Relaxed structures from a DFT study of atomic I adsorbed on Si-terminated CoSi2(111) precovered with 3.6 CO per nm²

They can include metastable forms and reference structures, such as a clean host or a free molecule. Learned potentials proposed many of the starting structures, and made any amorphous part.

A slab (C4Co36IO4Si72), relaxed in rev-vdW-DF2 with the first 54 atoms held:
117
Lattice="11.3475 0 0 -5.6737 9.8272 0 0 0 27.5" pbc="T T F"
Si 0 2.184 6
Si 3.783 2.184 6
Si 7.565 2.184 6
Si -1.891 5.46 6
Si 1.891 5.46 6
Si 5.674 5.46 6
Si -3.782 8.735 6
Si 0 8.735 6
Si 3.783 8.735 6
Co 1.891 1.092 6.772
Co 5.674 1.092 6.772
Co 9.456 1.092 6.772
Co 0 4.368 6.772
Co 3.783 4.368 6.772
Co 7.565 4.368 6.772
Co -1.891 7.643 6.772
Co 1.891 7.643 6.772
Co 5.674 7.643 6.772
Si 0 0 7.544
Si 3.783 0 7.544
Si 7.565 0 7.544
Si -1.891 3.276 7.544
Si 1.891 3.276 7.544
Si 5.674 3.276 7.544
Si -3.783 6.552 7.544
Si 0 6.552 7.544
Si 3.783 6.552 7.544
Si 1.891 1.092 9.088
Si 5.674 1.092 9.088
Si 9.456 1.092 9.088
Si 0 4.368 9.088
Si 3.783 4.368 9.088
Si 7.565 4.368 9.088
Si -1.891 7.643 9.088
Si 1.891 7.643 9.088
Si 5.674 7.643 9.088
Co 0 0 9.861
Co 3.783 0 9.861
Co 7.565 0 9.861
Co -1.891 3.276 9.861
Co 1.891 3.276 9.861
Co 5.674 3.276 9.861
Co -3.783 6.552 9.861
Co 0 6.552 9.861
Co 3.783 6.552 9.861
Si 0 2.184 10.633
Si 3.783 2.184 10.633
Si 7.565 2.184 10.633
Si -1.891 5.46 10.633
Si 1.891 5.46 10.633
Si 5.674 5.46 10.633
Si -3.782 8.735 10.633
Si 0 8.735 10.633
Si 3.783 8.735 10.633
Si -0.013 0.029 12.159
Si 1.896 3.277 12.16
Si 5.642 3.293 12.171
Si 9.443 3.264 12.171
Si 3.751 6.549 12.163
Si -3.778 6.569 12.169
Si -0.014 6.576 12.163
Si -1.922 9.821 12.161
Si 1.893 9.823 12.163
Co 7.531 2.182 12.943
Co -1.886 5.454 12.945
Co 5.661 5.489 12.944
Co 0.009 2.205 13.003
Co 3.769 2.165 13.001
Co 1.857 5.464 12.97
Co 3.785 8.731 12.966
Co -3.818 8.755 13.004
Co -0.01 8.758 12.967
Si 1.876 1.099 13.744
Si 5.66 1.096 13.71
Si 9.437 1.103 13.685
Si -0.015 4.38 13.718
Si 3.767 4.379 13.687
Si 7.55 4.376 13.672
Si -1.905 7.648 13.69
Si 1.876 7.654 13.7
Si 5.655 7.651 13.707
Si 7.487 2.198 15.213
Si -1.898 5.431 15.214
Si 1.813 5.476 15.241
Si 5.677 5.519 15.215
Si 3.788 8.719 15.234
Si -0.006 8.777 15.237
Si -0.007 2.238 15.28
Si 3.785 2.164 15.28
Si -3.844 8.736 15.284
Co 9.431 1.114 16.005
Co 3.759 4.383 16.003
Co 7.536 4.381 15.999
Co -1.915 7.646 16.006
Co 1.886 7.67 16.048
Co 1.867 1.106 16.392
Co 5.64 1.108 16.382
Co -0.03 4.377 16.385
Co 5.658 7.662 16.393
Si 7.615 0.038 16.581
Si 11.231 0.064 16.639
Si 9.323 3.243 16.647
Si 1.955 3.347 16.638
Si 3.743 6.494 16.573
Si -0.069 6.621 16.636
Si -1.91 9.727 16.644
Si 5.657 3.403 16.65
Si -3.71 6.498 16.666
C 1.87 1.103 18.139
C 5.622 1.203 18.124
C -0.133 4.26 18.122
C 5.698 7.636 18.136
I 1.529 7.522 18.706
O 1.871 1.102 19.301
O 5.606 1.26 19.285
O -0.186 4.185 19.282
O 5.71 7.626 19.298

A slab (C4Co36IO4Si72), relaxed in rev-vdW-DF2 with the first 54 atoms held:
117
Lattice="11.3475 0 0 -5.6737 9.8272 0 0 0 27.5" pbc="T T F"
Si 0 2.184 6
Si 3.783 2.184 6
Si 7.565 2.184 6
Si -1.891 5.46 6
Si 1.891 5.46 6
Si 5.674 5.46 6
Si -3.782 8.735 6
Si 0 8.735 6
Si 3.783 8.735 6
Co 1.891 1.092 6.772
Co 5.674 1.092 6.772
Co 9.456 1.092 6.772
Co 0 4.368 6.772
Co 3.783 4.368 6.772
Co 7.565 4.368 6.772
Co -1.891 7.643 6.772
Co 1.891 7.643 6.772
Co 5.674 7.643 6.772
Si 0 0 7.544
Si 3.783 0 7.544
Si 7.565 0 7.544
Si -1.891 3.276 7.544
Si 1.891 3.276 7.544
Si 5.674 3.276 7.544
Si -3.783 6.552 7.544
Si 0 6.552 7.544
Si 3.783 6.552 7.544
Si 1.891 1.092 9.088
Si 5.674 1.092 9.088
Si 9.456 1.092 9.088
Si 0 4.368 9.088
Si 3.783 4.368 9.088
Si 7.565 4.368 9.088
Si -1.891 7.643 9.088
Si 1.891 7.643 9.088
Si 5.674 7.643 9.088
Co 0 0 9.861
Co 3.783 0 9.861
Co 7.565 0 9.861
Co -1.891 3.276 9.861
Co 1.891 3.276 9.861
Co 5.674 3.276 9.861
Co -3.783 6.552 9.861
Co 0 6.552 9.861
Co 3.783 6.552 9.861
Si 0 2.184 10.633
Si 3.783 2.184 10.633
Si 7.565 2.184 10.633
Si -1.891 5.46 10.633
Si 1.891 5.46 10.633
Si 5.674 5.46 10.633
Si -3.782 8.735 10.633
Si 0 8.735 10.633
Si 3.783 8.735 10.633
Si -0.004 0.03 12.161
Si 1.894 3.271 12.153
Si 5.646 3.292 12.171
Si 9.441 3.265 12.174
Si -3.774 6.57 12.173
Si -0.017 6.58 12.163
Si 3.756 6.553 12.159
Si -1.926 9.826 12.159
Si 1.889 9.823 12.167
Co 1.861 5.457 12.942
Co 5.661 5.489 12.943
Co 3.791 8.735 12.947
Co 0.01 2.204 13.006
Co 3.768 2.171 12.996
Co 7.53 2.177 12.951
Co -1.884 5.457 12.966
Co -3.81 8.757 13.026
Co -0.023 8.764 12.968
Si 5.655 1.099 13.723
Si 9.441 1.1 13.689
Si -0.009 4.38 13.704
Si 3.768 4.381 13.675
Si 7.547 4.375 13.68
Si -1.905 7.647 13.705
Si 1.878 7.655 13.675
Si 5.656 7.653 13.707
Si 1.879 1.105 13.751
Si 7.495 2.166 15.226
Si -1.871 5.426 15.244
Si 1.846 5.465 15.198
Si 5.63 5.521 15.213
Si 3.787 8.707 15.217
Si -0.003 8.795 15.241
Si -0.005 2.235 15.284
Si 3.785 2.202 15.268
Si -3.842 8.755 15.305
Co 9.43 1.103 16.003
Co 3.76 4.396 16
Co 7.536 4.368 15.999
Co -1.911 7.624 16.023
Co 1.871 7.661 16.004
Co 1.874 1.119 16.399
Co 5.644 1.116 16.372
Co -0.027 4.371 16.395
Co 5.652 7.658 16.384
Si 11.229 0.061 16.646
Si 9.332 3.231 16.644
Si 5.65 3.407 16.644
Si 7.565 6.472 16.574
Si 0.038 6.613 16.57
Si -1.906 9.788 16.633
Si 1.957 9.79 16.646
Si 1.962 3.366 16.65
Si 3.669 6.521 16.658
C 1.798 1.228 18.139
C 5.747 1.252 18.109
C -0.1 4.36 18.136
C 5.617 7.613 18.126
I -1.9 8.027 18.706
O 1.749 1.294 19.299
O 5.8 1.329 19.268
O -0.134 4.363 19.298
O 5.591 7.588 19.288

A slab (C4Co36IO4Si72), relaxed in rev-vdW-DF2 with the first 54 atoms held:
117
Lattice="11.3475 0 0 -5.6737 9.8272 0 0 0 27.5" pbc="T T F"
Si 0 2.184 6
Si 3.783 2.184 6
Si 7.565 2.184 6
Si -1.891 5.46 6
Si 1.891 5.46 6
Si 5.674 5.46 6
Si -3.782 8.735 6
Si 0 8.735 6
Si 3.783 8.735 6
Co 1.891 1.092 6.772
Co 5.674 1.092 6.772
Co 9.456 1.092 6.772
Co 0 4.368 6.772
Co 3.783 4.368 6.772
Co 7.565 4.368 6.772
Co -1.891 7.643 6.772
Co 1.891 7.643 6.772
Co 5.674 7.643 6.772
Si 0 0 7.544
Si 3.783 0 7.544
Si 7.565 0 7.544
Si -1.891 3.276 7.544
Si 1.891 3.276 7.544
Si 5.674 3.276 7.544
Si -3.783 6.552 7.544
Si 0 6.552 7.544
Si 3.783 6.552 7.544
Si 1.891 1.092 9.088
Si 5.674 1.092 9.088
Si 9.456 1.092 9.088
Si 0 4.368 9.088
Si 3.783 4.368 9.088
Si 7.565 4.368 9.088
Si -1.891 7.643 9.088
Si 1.891 7.643 9.088
Si 5.674 7.643 9.088
Co 0 0 9.861
Co 3.783 0 9.861
Co 7.565 0 9.861
Co -1.891 3.276 9.861
Co 1.891 3.276 9.861
Co 5.674 3.276 9.861
Co -3.783 6.552 9.861
Co 0 6.552 9.861
Co 3.783 6.552 9.861
Si 0 2.184 10.633
Si 3.783 2.184 10.633
Si 7.565 2.184 10.633
Si -1.891 5.46 10.633
Si 1.891 5.46 10.633
Si 5.674 5.46 10.633
Si -3.782 8.735 10.633
Si 0 8.735 10.633
Si 3.783 8.735 10.633
Si 11.326 0.005 12.149
Si 7.565 0.019 12.174
Si 1.894 3.281 12.166
Si 5.643 3.29 12.165
Si 9.441 3.264 12.17
Si -3.794 6.579 12.153
Si -0.028 6.572 12.181
Si 3.782 6.552 12.162
Si -1.911 9.823 12.16
Co 0.005 2.179 12.948
Co -1.924 5.457 12.945
Co 1.878 5.475 12.927
Co 3.769 2.168 13.001
Co 7.528 2.205 12.997
Co 5.682 5.48 12.993
Co 3.78 8.729 12.971
Co -3.818 8.757 12.999
Co -0.006 8.766 12.972
Si 1.872 1.102 13.714
Si 5.657 1.101 13.744
Si 9.445 1.1 13.69
Si -0.016 4.375 13.674
Si 3.766 4.381 13.686
Si 7.552 4.381 13.709
Si -1.906 7.652 13.685
Si 1.876 7.652 13.702
Si 5.656 7.656 13.713
Si 0.025 2.193 15.218
Si -1.927 5.426 15.217
Si 1.847 5.481 15.188
Si 3.779 8.718 15.242
Si 3.731 2.164 15.277
Si 7.537 2.244 15.277
Si 5.696 5.507 15.264
Si -3.851 8.776 15.269
Si 0.011 8.765 15.252
Co 9.435 1.111 16.003
Co -0.023 4.368 16.007
Co 3.764 4.378 16.005
Co -1.912 7.658 15.998
Co 1.873 7.638 16.059
Co 1.874 1.106 16.387
Co 5.652 1.114 16.383
Co 7.544 4.386 16.379
Co 5.656 7.661 16.4
Si 7.623 0.024 16.637
Si 5.571 3.349 16.622
Si -0.071 6.517 16.584
Si 3.729 6.485 16.59
Si -3.705 6.612 16.64
Si -1.91 9.738 16.633
Si 11.233 0.076 16.659
Si -1.812 3.234 16.67
Si 1.864 3.401 16.659
C 1.899 1.146 18.131
C 5.599 1.233 18.123
C 7.573 4.336 18.123
C 5.713 7.629 18.144
I 1.938 8.072 18.706
O 1.913 1.163 19.293
O 5.555 1.314 19.283
O 7.579 4.312 19.285
O 5.76 7.604 19.305

A slab (C4Co36IO4Si72), relaxed in rev-vdW-DF2 with the first 54 atoms held:
117
Lattice="11.3475 0 0 -5.6737 9.8272 0 0 0 27.5" pbc="T T F"
Si 0 2.184 6
Si 3.783 2.184 6
Si 7.565 2.184 6
Si -1.891 5.46 6
Si 1.891 5.46 6
Si 5.674 5.46 6
Si -3.782 8.735 6
Si 0 8.735 6
Si 3.783 8.735 6
Co 1.891 1.092 6.772
Co 5.674 1.092 6.772
Co 9.456 1.092 6.772
Co 0 4.368 6.772
Co 3.783 4.368 6.772
Co 7.565 4.368 6.772
Co -1.891 7.643 6.772
Co 1.891 7.643 6.772
Co 5.674 7.643 6.772
Si 0 0 7.544
Si 3.783 0 7.544
Si 7.565 0 7.544
Si -1.891 3.276 7.544
Si 1.891 3.276 7.544
Si 5.674 3.276 7.544
Si -3.783 6.552 7.544
Si 0 6.552 7.544
Si 3.783 6.552 7.544
Si 1.891 1.092 9.088
Si 5.674 1.092 9.088
Si 9.456 1.092 9.088
Si 0 4.368 9.088
Si 3.783 4.368 9.088
Si 7.565 4.368 9.088
Si -1.891 7.643 9.088
Si 1.891 7.643 9.088
Si 5.674 7.643 9.088
Co 0 0 9.861
Co 3.783 0 9.861
Co 7.565 0 9.861
Co -1.891 3.276 9.861
Co 1.891 3.276 9.861
Co 5.674 3.276 9.861
Co -3.783 6.552 9.861
Co 0 6.552 9.861
Co 3.783 6.552 9.861
Si 0 2.184 10.633
Si 3.783 2.184 10.633
Si 7.565 2.184 10.633
Si -1.891 5.46 10.633
Si 1.891 5.46 10.633
Si 5.674 5.46 10.633
Si -3.782 8.735 10.633
Si 0 8.735 10.633
Si 3.783 8.735 10.633
Si -0.003 0.032 12.161
Si 1.901 3.267 12.165
Si 5.65 3.29 12.183
Si 9.447 3.261 12.18
Si 3.76 6.545 12.168
Si -3.773 6.563 12.178
Si -0.007 6.565 12.172
Si -1.917 9.822 12.165
Si 1.899 9.822 12.169
Co 7.536 2.174 12.944
Co -1.878 5.446 12.949
Co 1.865 5.446 12.95
Co 5.666 5.488 12.947
Co 3.802 8.733 12.935
Co -0.007 8.755 12.947
Co 0.014 2.204 12.991
Co 3.777 2.161 12.99
Co -3.816 8.756 12.986
Si 5.664 1.087 13.737
Si 9.446 1.096 13.684
Si -0.008 4.38 13.749
Si 3.771 4.375 13.692
Si 7.556 4.372 13.684
Si -1.899 7.644 13.668
Si 1.886 7.646 13.663
Si 5.661 7.653 13.726
Si 1.881 1.099 13.752
Si 7.494 2.169 15.225
Si -1.852 5.454 15.247
Si 1.814 5.486 15.239
Si 5.656 5.53 15.23
Si 0.007 8.749 15.239
Si 3.789 8.711 15.21
Si -0.005 2.226 15.269
Si 3.792 2.168 15.272
Si -3.843 8.744 15.27
Co -1.92 7.655 15.946
Co 9.431 1.108 15.991
Co 3.769 4.386 15.994
Co 7.544 4.382 15.986
Co 1.887 7.661 15.953
Co 5.649 1.11 16.346
Co -0.02 4.372 16.346
Co 1.87 1.109 16.366
Co 5.661 7.663 16.351
Si 11.227 0.062 16.637
Si 9.324 3.241 16.629
Si 1.972 3.354 16.632
Si 5.664 3.405 16.637
Si -3.704 6.507 16.638
Si 3.672 6.524 16.646
Si -1.898 9.725 16.621
Si 1.956 9.782 16.643
Si -0.016 6.686 16.832
C 1.907 1.076 18.118
C 5.673 1.209 18.095
C -0.074 4.047 18.065
C 5.687 7.61 18.098
O -0.087 3.773 19.194
O 1.936 1.049 19.278
O 5.679 1.295 19.253
I 0 7.271 19.301
O 5.703 7.586 19.258

A slab (C4Co36IO4Si72), relaxed in rev-vdW-DF2 with the first 54 atoms held:
117
Lattice="11.3475 0 0 -5.6737 9.8272 0 0 0 27.5" pbc="T T F"
Si 0 2.184 6
Si 3.783 2.184 6
Si 7.565 2.184 6
Si -1.891 5.46 6
Si 1.891 5.46 6
Si 5.674 5.46 6
Si -3.782 8.735 6
Si 0 8.735 6
Si 3.783 8.735 6
Co 1.891 1.092 6.772
Co 5.674 1.092 6.772
Co 9.456 1.092 6.772
Co 0 4.368 6.772
Co 3.783 4.368 6.772
Co 7.565 4.368 6.772
Co -1.891 7.643 6.772
Co 1.891 7.643 6.772
Co 5.674 7.643 6.772
Si 0 0 7.544
Si 3.783 0 7.544
Si 7.565 0 7.544
Si -1.891 3.276 7.544
Si 1.891 3.276 7.544
Si 5.674 3.276 7.544
Si -3.783 6.552 7.544
Si 0 6.552 7.544
Si 3.783 6.552 7.544
Si 1.891 1.092 9.088
Si 5.674 1.092 9.088
Si 9.456 1.092 9.088
Si 0 4.368 9.088
Si 3.783 4.368 9.088
Si 7.565 4.368 9.088
Si -1.891 7.643 9.088
Si 1.891 7.643 9.088
Si 5.674 7.643 9.088
Co 0 0 9.861
Co 3.783 0 9.861
Co 7.565 0 9.861
Co -1.891 3.276 9.861
Co 1.891 3.276 9.861
Co 5.674 3.276 9.861
Co -3.783 6.552 9.861
Co 0 6.552 9.861
Co 3.783 6.552 9.861
Si 0 2.184 10.633
Si 3.783 2.184 10.633
Si 7.565 2.184 10.633
Si -1.891 5.46 10.633
Si 1.891 5.46 10.633
Si 5.674 5.46 10.633
Si -3.782 8.735 10.633
Si 0 8.735 10.633
Si 3.783 8.735 10.633
Si 3.779 0.002 12.143
Si 7.533 0.02 12.175
Si 1.891 3.282 12.166
Si 5.647 3.272 12.153
Si 9.444 3.283 12.18
Si -3.791 6.578 12.152
Si -0.032 6.57 12.175
Si 3.781 6.553 12.169
Si 5.667 9.823 12.166
Co 0.006 2.181 12.949
Co 1.876 5.475 12.925
Co 5.681 5.458 12.943
Co 3.759 8.741 12.928
Co 3.77 2.169 12.999
Co 7.528 2.206 13.002
Co -1.926 5.48 13.003
Co -3.775 8.754 13.001
Co -0.026 8.752 13.03
Si 1.876 1.101 13.707
Si 5.655 1.104 13.741
Si 9.444 1.099 13.687
Si -0.013 4.374 13.688
Si 3.769 4.382 13.674
Si 7.544 4.382 13.717
Si 1.88 7.649 13.704
Si -1.909 7.655 13.736
Si 5.654 7.652 13.677
Si 0.024 2.165 15.229
Si 1.893 5.481 15.187
Si 5.678 5.465 15.202
Si 3.751 8.729 15.192
Si 3.737 2.198 15.263
Si 7.539 2.242 15.283
Si -1.946 5.465 15.287
Si 0.007 8.746 15.305
Si -3.817 8.768 15.267
Co 9.44 1.109 16.002
Co -0.017 4.367 16.009
Co 3.768 4.375 16.005
Co 5.654 7.658 16.006
Co 1.875 7.632 16.069
Co 1.872 1.103 16.38
Co 5.661 1.115 16.402
Co 7.554 4.385 16.389
Co -1.908 7.655 16.409
Si 3.763 0.016 16.587
Si 5.575 3.362 16.648
Si 0.023 6.465 16.602
Si 3.819 6.526 16.591
Si 7.644 0.021 16.654
Si -1.805 3.22 16.67
Si 1.871 3.398 16.657
Si 7.444 6.612 16.663
Si 5.549 9.789 16.658
C 1.81 1.133 18.123
C 5.625 1.236 18.141
C 7.641 4.335 18.132
C -1.928 7.604 18.153
I 1.936 8.062 18.713
O 1.787 1.141 19.285
O 5.585 1.311 19.301
O 7.678 4.314 19.293
O -1.95 7.582 19.315
